According to GGA-PBEsol, La2Ni8AlGa (P-6m2) (+4.5% shear strain between [1-100] and [0001]) has an electronic density of states near the Fermi level (within about 0.4 eV) of 0.680 states/eV per atom, an E_strain of 5.735 meV per atom and a shear stress τ of 2.821 GPa.

At the rSCAN level, CuS2 (copper sulfide) (Pa-3) shows an electronic density of states near the Fermi level (within about 0.4 eV) of 0.499 states/eV per atom.

According to revPBE, CoFe7B4 (cobalt iron boride) (Cmm2) has an electronic density of states near the Fermi level (within about 0.4 eV) of 0.787 states/eV per atom, a degree of spin polarisation around E_F of -16.15 % and a largest local magnetic moment (spin contribution) of 1.906 μB.

At the rSCAN level, Ti3Al3C5 (titanium aluminum carbide) (P6_3/mmc) (+2% biaxial strain in the (0001) plane) shows an electronic density of states near the Fermi level (within about 0.4 eV) of 0.134 states/eV per atom.

At the PBE+SOC level, InVC2 (P3m1) (P3m1 order with 20% unlike pairs) (remark: doubtful: a label or description may not fit the structure that was computed) shows an electronic density of states near the Fermi level (within about 0.4 eV) of 0.389 states/eV per atom.

At the r²SCAN level, ordered Sn0.25Si0.25Ge0.5 (Pm) (+0.75% biaxial strain in the (100) plane) shows an electronic density of states near the Fermi level (within about 0.4 eV) of 0.045 states/eV per atom, an E_strain of 1.079 meV per atom and an average in-plane stress (tensile positive) of 1.047 GPa.

At the BLYP level, cubic perovskite BaFeO3 (spins ferromagnetic) shows an electronic density of states near the Fermi level (within about 0.4 eV) of 0.289 states/eV per atom, a degree of spin polarisation around E_F of -20.00 % and a largest local magnetic moment (spin contribution) of 3.071 μB.

According to GGA-PBEsol, the Ni-Au-Ag-In compound NiAuAg6In4 (Cm) (+1% biaxial strain in the (010) plane) has an electronic density of states near the Fermi level (within about 0.4 eV) of 0.354 states/eV per atom, an E_strain of 1.368 meV per atom and an average in-plane stress (tensile positive) of 1.274 GPa.